Calculated properties

According to r2SCAN+rVV10 with HSE06 band edges, R3m MoS2(0001) on R-3 ScCl3(0001) has a valence offset (film less substrate) of 3.20 eV and a conduction offset (film less substrate) of -0.540 eV.